Computed values

Within PBEsol on rescaled r2SCAN geometries, the Ta-O pair (Ta on Al's site and interstitial O) in Al [Fm-3m] (108-site supercell) (remark: not checked against measurements; takes r2SCAN's k-mesh correction, which is too large for this functional; the interaction reaches far, so further shells and periodic images may matter; only an order of magnitude, with no vibrational entropy) is found to have a log10 of the equilibrium association constant K = [XY]/([X][Y]) in dilute solution at 100 °C (pair and free-solute concentrations per host atom) of 2.6 and a log10 of the equilibrium association constant K = [XY]/([X][Y]) in dilute solution at 400 °C (pair and free-solute concentrations per host atom) of 1.9.

Within PBEsol on rescaled r2SCAN geometries, the Ti-C pair (Ti on Mo's site and interstitial C) in Mo [Im-3m] (108-site supercell) (remark: not checked against measurements; the interaction reaches far, so further shells and periodic images may matter; only an order of magnitude, with no vibrational entropy) is found to have a log10 of the equilibrium association constant K = [XY]/([X][Y]) in dilute solution at 100 °C (pair and free-solute concentrations per host atom) of 4.0 and a log10 of the equilibrium association constant K = [XY]/([X][Y]) in dilute solution at 400 °C (pair and free-solute concentrations per host atom) of 2.5.